Computed values

DD-PBE0 on HSE06 geometries gives a Cu-on-In substitution in bixbyite indium oxide (charge +1, spin 3/2, on the In site with 6 O at a mean 2.18 Å, about C1 symmetry, nucleus: In with 6 O at 2.11 to 2.26 Å, 3.97 Å from the atom with the most spin) (remark: the ground state is unsure; the isotropic part lacks core polarization) an isotropic hyperfine coupling constant a_iso for ¹¹⁵In of -51.8 MHz and a b(¹¹⁵In) (A∥ = a + 2b) of -1.11 MHz.

DD-PBE0 on HSE06 geometries predicts that an O interstitial in IGZO [P2/m, no. 10] (Ga and Zn ordered in rows, charge +1, spin 1/2, about Cs symmetry, nucleus: In with 6 O at 2.12 to 2.31 Å, 2.31 Å from the atom with the most spin) (remark: the state is in doubt; the isotropic part lacks core polarization) has an isotropic hyperfine coupling constant a_iso for ¹¹⁵In of -16.7 MHz and a b(¹¹⁵In) (A∥ = a + 2b) of -0.62 MHz.